[HSE] Mg6Pt2Ag (P-3m1), (10-10) surface, 15.9 Å film: WF = 3.37 eV
[LDA] trigonal MgCdZnSe3 (P3m1), point defect I_Se (next to 1 Cd and 3 Mg), 1 in 12 (remark: doubtful: it includes the strain energy of another functional's geometry): substitutional energy = 1.20 eV